dissociative electron attachment to gas-phase MgCl(SH) forming SH⁻ and MgCl was studied in B2GP-PLYP-D3(BJ)//ωB97X-D3(BJ) (remark: not checked against measurements), where its 0 K thermochemical threshold energy equals 1.28 eV.
the gas-phase ion-pair formation e⁻ + InFI2 → InI2⁺ + F⁻ + e⁻ was studied in ωB97M-V//ωB97X-D3(BJ) (remark: not checked against measurements), where its 0 K thermochemical threshold energy equals 8.52 eV.
Within CCSD(T)//ωB97X-D3(BJ), the gas-phase dissociative ionization e⁻ + MoOCl2 → MoOCl + Cl⁺ + 2 e⁻ (remark: not checked against measurements; some of this molecule's thresholds have a large triples correction) is found to have a 0 K thermochemical threshold energy of 17.25 eV.
Within r2SCAN-D4//ωB97X-D3(BJ), the gas-phase dissociative ionization e⁻ + SeH(tBu) → SeH⁺ + tBu + 2 e⁻ (remark: not checked against measurements) is found to have a 0 K thermochemical threshold energy of 12.11 eV.
Within r2SCAN-D4//ωB97X-D3(BJ), the gas-phase dissociative electron attachment e⁻ + Ge(NMe2)3 → Ge(NMe2)2⁻ + NMe2 (remark: not checked against measurements) is found to have a 0 K thermochemical threshold energy of 0.86 eV.
Within PBE0-D3(BJ)//ωB97X-D3(BJ), the electron-impact fragmentation of PtCl(CO)<sub>2</sub> gas into the anion PtCl(CO)⁻ and the cation CO⁺ (remark: not checked against measurements) is found to have a 0 K thermochemical threshold energy of 11.64 eV.
the gas-phase ion-pair formation e⁻ + V(OH)4 → V(OH)3⁺ + OH⁻ + e⁻ was studied in ωB97M-V//ωB97X-D3(BJ) (remark: not checked against measurements), where its 0 K thermochemical threshold energy equals 9.78 eV.
Within PBE0-D3(BJ)//ωB97X-D3(BJ), the gas-phase dissociative electron attachment e⁻ + ZnCl2(NMe3) → ZnCl(NMe3)⁻ (as loosely held pieces) + Cl (remark: not checked against measurements) is found to have a 0 K thermochemical threshold energy of 3.08 eV.